When the (010) surface of Ba2GaSnAs (space group P21/m) (4.6 Å film) is calculated with hybrid DFT (HSE06), the CBM depth below vacuum is 2.2 eV. We ran optPBE-vdW on a (100) film of Sr2NiO3Cl (about 8 Å thick, with V for the outermost Ni) and found that its CBM depth below vacuum is 3.5 eV. When a (101)-oriented surface of MgIn2Se4 (magnesium indium selenide) (space group I-42m) (15.5-Å-thick slab) is calculated with hybrid DFT (HSE06), the CBM depth below vacuum is 4.6 eV. We ran BEEF-vdW on Mg3SSe2(001) surface (space group Immm) (11.4-Å-thick slab) and found that its CBM depth below vacuum is 4.0 eV. When Te4Ti(110) surface (space group P4/mcc) (9.1-Å-thick slab) is calculated with mBEEF, the CBM depth below vacuum is 4.8 eV. We ran SOGGA on a two-dimensional crystal of UO2F2 (uranyl fluoride) and found that its CBM depth below vacuum is 6.5 eV. We ran DFT (PBEsol) on a (10-10)-oriented surface of BaO (barium oxide) (space group P63/mmc) (11.7-Å-thick slab) and found that its CBM depth below vacuum is 1.1 eV. Experimentally, BaO (Fm-3m) has an electron affinity of 1.3 eV. We ran HSE06+D3(BJ) on a two-dimensional crystal of S3TeW2 (space group C2/m) (layer number N = 1) (remark: doubtful) and found that its CBM depth below vacuum is 4.2 eV. When GaI5Rb4(110) surface (space group I4) (15.9-Å-thick slab) is calculated with DFT-LDA, the CBM depth below vacuum is 1.4 eV. We ran HSE12s on the (11-20) surface of KLaS2 (space group R-3m) (4.2 Å film) and found that its CBM depth below vacuum is 1.7 eV. When BiNa2Rb(110) surface (space group Fm-3m) (8.5-Å-thick slab) is calculated with hybrid DFT (HSE06), the CBM depth below vacuum is 3.1 eV. When Be2HgSe4Zn(010) surface (space group Cm) (3.9-Å-thick slab) is calculated with HISS+SOC, the CBM depth below vacuum is 3.1 eV.